Computed values

We ran r²SCAN on the 197Au nuclear gamma resonance (NGR) spectrum of Ag1 Au1 Sn2 (R3m) and found that its quadrupole splitting (QS) at the Au site is 0.71 mm/s, its V_zz at the Au nucleus is 6.66 ×10²¹ V/m² and its EFG asymmetry parameter η at the Au site is 0.00.
We ran r²SCAN on ScRu2IrC (P4/mmm) and found that its V_zz at the C nucleus is 0.09 ×10²¹ V/m².
We ran HSE06 + SOC on Co1 Fe1 Ga1 Ti1 (F-43m) and found that its S_undoped(600 K) with DOS scattering is 821 uV/K and its S_undoped(900 K) with DOS scattering is 560 uV/K.
When La6IrBr10 (P-1) is calculated with r2SCAN+rVV10, the atomic volume is 35 Å³/atom.
We ran r²SCAN on Ge2 Ni1 Ti2 (C2/m) and found that its stiffness coefficient c15 is 2.7 GPa, its stiffness coefficient c25 is 6.3 GPa and its stiffness coefficient c35 is 6.9 GPa.
We ran r²SCAN on Ta3Pt on amorphous SiO2 (remark: a learned potential made the glass) and found that its ideal work of separation with unrelaxed surfaces is 1.559 J m⁻².
We ran r²SCAN on Mn4 Sn1 Ti5 (P4/mmm) and found that its energy above hull (E_hull) is 84 meV per atom.
When Ti0.7Ga0.3O1.85/Si is calculated with r2SCAN with hybrid band edges (remark: a learned potential made the glass; this method failed its lab check), the electron tunneling barrier is 0.294 eV.
We ran HSE06 + SOC on holes in PaCl5 (C2/c) and found that its maximum PF/τ at 300 K is 6.0 ×10¹⁰ W/(m K² s), its maximum PF/τ at 600 K is 9.5 ×10¹⁰ W/(m K² s) and its maximum PF/τ at 900 K is 12 ×10¹⁰ W/(m K² s).
When Hg3CdTe4 (Pmn21) is calculated with r2SCAN+rVV10, the phonon free energy F_ph(100 K) is 2 meV per atom.
We ran r2SCAN + SOC on In1 Mo2 O8 V1 (P-3m1) and found that its anisotropy constant K is -0.11 MJ/m³ and its magnetic anisotropy energy (MAE) is -0.14 meV per magnetic atom.
When O4 S1 Sr1 (P6422) (600 K) is calculated with r²SCAN, the lattice thermal conductivity is 1.7 W/(m K), the κ_L (isotopically pure) is 1.7 W/(m K), the κ_lat (grain size 100 nm) is 1.5 W/(m K), the lattice contribution to the thermal diffusivity is 0.78 mm²/s and the heat-capacity-weighted anharmonic phonon linewidth as a percentage of frequency is 4.1.